Simulation summary

DFT-r2SCAN gives potassium at an interstitial site in ordered In₀.₁₂₅Al₀.₈₇₅N in #8 (alloy with ordered site occupancies) a distance from the K atom to its nearest neighbour, N (charge +1) of 2.19 Å.
B3LYP-D4/C-PCM with no outer waters predicts that aqueous [SiO2(C6H5O3)(OH)]²⁻ (tetrahedral, singlet, ligand bound by 1 phenolic O; ligand, in any protonation state: maltolate) has a O-H bond length of the most positive H of 0.968 Å, a zero-point energy of 323.0 kJ/mol and a coordination number of Si of 4.